When ordered MgSe0.75S0.25 (space group Pm-3m, cubic) (+2.4% shear strain between [001] and [110]) is calculated with PBE, the average nearest-neighbor distance is 2.719 Å, the shortest Se–neighbor distance in the first coordination shell is 2.719 Å and the d_max from Se to its first coordination shell is 2.719 Å.